When Ru(dmbd)(CO)3 adsorbed on Ru(0001) precovered with 5.0 O per nm² (1.59 nm² cell, dmbd: 2,3-dimethylbutadiene) is calculated with rev-vdW-DF2 (remark: this method missed its lab check on clean surfaces; a ligand is bound by another atom than usual; an adsorbed state may be short-lived), the change in adsorption energy from the clean surface (positive if weaker) is 0.75 eV.
We ran rev-vdW-DF2 on atomic Si adsorbed on Co/Si-terminated CoSi(100) precovered with 14.1 Si per nm² (1.56 nm² cell) (remark: this method missed its lab check on clean surfaces; an adsorbed state may be short-lived; the clean surface's cell may differ in width) and found that its change in adsorption energy from the clean surface (positive if weaker) is 0.30 eV.
We ran rev-vdW-DF2 on Co(acac)2 adsorbed on Si-terminated CoSi2(111) precovered with 4.0 Si per nm² (1.49 nm² cell, acac: acetylacetonate) (remark: this method missed its lab check on clean surfaces; it binds differently on the clean surface) and found that its change in adsorption energy from the clean surface (positive if weaker) is -0.12 eV.
We ran r2SCAN+rVV10//rev-vdW-DF2 on atomic oxygen adsorbed on molybdenum (110) with (CH3)3CN preadsorbed at 2.9 per nm² (surface cell area 1.75 nm²) (remark: the same calculation in rev-vdW-DF2 missed its lab check on clean surfaces; the clean surface's cell may differ in width) and found that its change in adsorption energy from the clean surface (positive if weaker) is -0.10 eV.
We ran RPBE//rev-vdW-DF2 on MeCp adsorbed on Ir(111) precovered with 5.6 CO per nm² (surface cell area 1.61 nm²) (remark: the same calculation in rev-vdW-DF2 missed its lab check on clean surfaces; the clean surface's cell may differ in width) and found that its change in adsorption energy from the clean surface (positive if weaker) is 0.78 eV.
When Ni(EtCp)2 adsorbed on Al/Ni-terminated NiAl(110) precovered with 12.2 Al per nm² (surface cell area 1.64 nm²) is calculated with rev-vdW-DF2 (remark: this method missed its lab check on clean surfaces; it binds differently on the clean surface), the change in adsorption energy from the clean surface (positive if weaker) is -0.56 eV.
We ran optB88-vdW//rev-vdW-DF2 on Si2H6 adsorbed on Si-terminated C54-TiSi2(111) precovered with 8.8 Br per nm² (1.36 nm² cell) (remark: the same calculation in rev-vdW-DF2 missed its lab check on clean surfaces; the surface itself rearranges; an adsorbed state may be short-lived; the layer has a lower arrangement that the search missed; may include a further rebuilding of the surface; the layer is metastable; it binds differently on the clean surface) and found that its change in adsorption energy from the clean surface (positive if weaker) is 0.08 eV.
When Si3H8 on Si-terminated tetragonal MoSi2(112) with 12.1 preadsorbed O atoms per nm² (surface cell area 1.24 nm²) is calculated with r2SCAN+rVV10//rev-vdW-DF2 (remark: the same calculation in rev-vdW-DF2 missed its lab check on clean surfaces; the surface itself rearranges; the layer has a lower arrangement that the search missed; may include a further rebuilding of the surface; it binds differently on the clean surface), the change in adsorption energy from the clean surface (positive if weaker) is -0.23 eV.
We ran optB88-vdW//rev-vdW-DF2 on RhCp(CO)2 adsorbed on Rh(111) precovered with 5.7 NH per nm² (surface cell area 1.57 nm²) (remark: the same calculation in rev-vdW-DF2 missed its lab check on clean surfaces; it may split as it lands) and found that its change in adsorption energy from the clean surface (positive if weaker) is 0.69 eV.
When Si2H6 adsorbed on Ni/Si-terminated NiSi(111) precovered with 1.9 acac per nm² (1.54 nm² cell, acac: acetylacetonate) is calculated with rev-vdW-DF2 (remark: this method missed its lab check on clean surfaces; an adsorbed state may be short-lived; the clean surface's cell may differ in width; it binds differently on the clean surface), the change in adsorption energy from the clean surface (positive if weaker) is 0.00 eV.
We ran r2SCAN+rVV10//rev-vdW-DF2 on Cu(dmap)2 adsorbed on Al-terminated θ-CuAl2(001) precovered with 3.8 CH3 per nm² (1.83 nm² cell, dmap: 1-dimethylamino-2-propoxide) (remark: the same calculation in rev-vdW-DF2 missed its lab check on clean surfaces; the surface itself rearranges; the layer rearranges into a higher form than its reference, and a lower one may exist; the search may have missed a lower arrangement of the layer; it binds differently on the clean surface) and found that its change in adsorption energy from the clean surface (positive if weaker) is -0.28 eV.
We ran r2SCAN+rVV10//rev-vdW-DF2 on Al(CH3)3/RuAl(100) (Al-terminated, Al precoverage 14.9 nm⁻²) (surface cell area 1.07 nm²) (remark: the same calculation in rev-vdW-DF2 missed its lab check on clean surfaces; an adsorbed state may be short-lived; the layer is metastable; it binds differently on the clean surface) and found that its change in adsorption energy from the clean surface (positive if weaker) is 1.08 eV.